First-principles data

splitting of adsorbed TiBr into titanium and bromine adatoms on the aluminum-terminated (110) face of gamma-phase TiAl / optB88-vdW//rev-vdW-DF2 (remark: the same calculation in rev-vdW-DF2 missed its lab check) / ETS − EIS, with the adsorbed reactant as initial state 0.88 eV
Cl in place of one Ru atom 2.1 Å below the Al/Ru-terminated RuAl(110) surface / rev-vdW-DF2 (remark: this method missed its lab check on pure metals) / substitution energy of Cl for Ru (Cl referenced to gas-phase HCl minus ½ H₂, Ru to solid Ru) 2.90 eV / ΔE_seg (this site minus the equivalent site at 4.2 Å depth) -0.27 eV